formula & space group & method & remark & alloy formation enthalpy from the R3m parent compounds BaTiO$_3$ and SrTiO$_3$ [meV/atom] \\
\hline
Ba$_2$SrTi$_3$O$_9$ & P3m1 & DFT (PBEsol) & doubtful: it includes the strain energy of another functional's geometry & 4.464 \\
BaSrTi$_2$O$_6$ & R3m & revPBE & doubtful: it includes the strain energy of another functional's geometry & 9.785 \\